Calculated properties

low-density a-InGaZnO$_{4}$ model with ρ = 4.75 g·cm⁻³, O atom (bonded to 2 Ga and 1 Zn at 1.85 to 2.11 Å), pristine structure from quench run 2 / LAK on r2SCAN geometries (remark: such values missed their lab check; a learned potential made the glass) / electric quadrupole coupling constant C_Q of the O-17 nucleus: 4.86 MHz
KAu$_{4}$In$_{6}$ in P$\bar{6}$m2, No. 187, r²SCAN geometry / PBEsol + Boltzmann transport with a constant mean free path (remark: the same calculation in r2SCAN missed its lab check) / Hall carrier density at 295 K from the absolute value of the average Hall coefficient: 1.62 ×10²² cm⁻³ / Hall mobility μ$_{H}$ at 295 K per nanometer of mean free path: 2.17 cm2/V·s
transition structure of the gas-phase HfCl$_{4}$ + B(OH)(OSiH$_{3}$)$_{2}$ → Hf(OB(OSiH$_{3}$)$_{2}$)Cl$_{3}$ + HCl reaction, singlet path; second reactant: a molecular model of boron's hydroxyl; surface modeled: silica / ωB97X-D3(BJ) (remark: another of the model's groups binds in the highest saddle, which may lie too low) / forming H–Cl bond length: 1.43 Å / Mayer bond order of the forming H-Cl bond: 0.68
4H-silicon carbide, vacant Si site paired with B substituting for Si, at two h-type Si lattice sites, spin moment 2 μB in the -1 charge state and 3 μB in the -2 charge state, the -1 state being metastable rather than the lowest-energy form / DFT (r2SCAN) (remark: may be a broken-symmetry spin state; the spin is unsure; the pair isn't bound at some charges; such barriers missed their lab check, and real ones can be far lower) / classical barrier to electron trapping by the defect in charge state -1, from configuration-coordinate curves: 1.22 eV / Marcus activation energy for electron capture by the defect in charge state -1: 1.22 eV / classical hole capture barrier at charge -2 from the configuration coordinate diagram: 1.80 eV / E$_{b}$ (Marcus), hole capture, q = -2: 1.62 eV
Si-Si bond oxidation by Cl$_{2}$ in water (silicon cluster model Si(OH)$_{3}$-SiH$_{3}$), oxidation in a single elementary step, 1 molar etchant, 3 more waters included explicitly / PBE0-D3(BJ)/SMD//B3LYP-D4 (remark: this method missed its lab check) / G(reactant complex) − G(separated reactants) at 25 °C: 17.4 kJ mol⁻¹ / Gibbs energy of the transition state relative to the separated reactants (2 Si-Cl bonds form, Si-Si breaks and Cl-Cl breaks, 25 °C): 59.5 kJ/mol / G(product complex) − G(separated reactants) at 25 °C: -393.2 kJ mol⁻¹
MeSO3H adsorbed on hydroxylated anatase TiO2(001), with 4.7 terminal OH per nm², non-dissociative adsorption, θ = 0.78 nm⁻² / HSE06-D3//r2SCAN+rVV10 (remark: not checked against measurements; the real surface's reconstruction is left out; at best metastable, as a reacted form is lower in r2SCAN+rVV10) / adsorption energy E$_{ads}$ (negative = exothermic): -1.11 eV
gaseous TeS, name: tellurium monosulfide / ωB97M-V//ωB97X-D3(BJ) (remark: the singlet is spin-contaminated, so the true gap is probably about twice this) / triplet-to-singlet electronic energy change: 0.22 eV
Ti substituting for Ru at the Σ3 (111)[1-10] symmetric tilt grain boundary in CsCl-type RuAl, 1.62 solute atoms per nm² / LAK + Landauer transport (remark: the same calculation in r2SCAN missed its lab check on pure metals' clean boundaries; may not be converged) / additional specific resistance due to the solute: 0.32 fΩ m² / Sharvin-corrected specific resistance: 1.85 fΩ m² / mean electron reflection probability: 71.9 % / Landauer conductance divided by cross-sectional area: 0.3891 ×10¹⁵ S/m²
Sn$_{4}$P$_{3}$ (tetratin triphosphide) in R$\bar{3}$m, No. 166, r²SCAN geometry / r2SCAN + spin-orbit coupling / ρ₀λ product along a (constant mean free path approximation): 17.2 ×10⁻¹⁶ Ω m² / ρ₀λ product along c (constant mean free path approximation): 32.0 ×10⁻¹⁶ Ω m² / ρ·λ (constant-MFP model, with ρ taken as 3/Tr σ): 20.3 ×10⁻¹⁶ Ω m²
OH-terminated amorphous SiO$_{2}$ (4.1 OH nm⁻²), cell's unreacted O-H bonds (4, held in place) around the step O-H* + Si2Cl6 → O-Si(SiCl3)Cl2* + HCl (SiCl3 = trichlorosilyl), 1.5 nm² surface cell / PBEsol Born charges (remark: not checked against measurements; one small patch, and a learned potential made the glass; rough, from few k-points) / total IR absorption intensity of these bonds' stretches in the step's initial state (E-field along the surface normal): 34 km/mol
a-Ta$_{2}$O$_{5}$ with a surface OH coverage of 4.7 per nm², reaction O-[C5H13O2Si]* + Hf(NMe2)4 → O-Hf(NMe2)3* + [C5H13O2Si]NMe2 (Hf(NMe2)4 = tetrakis(dimethylamido)hafnium) at a full inhibitor layer of trimethoxy(propyl)silane (bound by Si(nPr)(OMe)3 + H* → SiC5H13O2* + CH4O; 1.6 per nm²), 1.27 nm² surface unit cell, gas-phase pressure of 10 Pa / transition-state theory on HSE06-D3(BJ)//r2SCAN+rVV10 (remark: not checked against measurements; an unconfirmed saddle; one patch of a glass that a learned potential made; the slab has a lower form; with estimated vibrations) / log10 of the forward rate constant from the adsorbed state (s⁻¹) at 250 °C: -13.1
gas-phase dipolar dissociation e⁻ + Fe(CO)$_{4}$(PH$_{3}$) → Fe(CO)$_{3}$(PH$_{3}$)⁻ + CO⁺ + e⁻ / r2SCAN-D4//ωB97X-D3(BJ) (remark: not checked against measurements) / minimum energy thermochemically required for the reaction at 0 K: 13.76 eV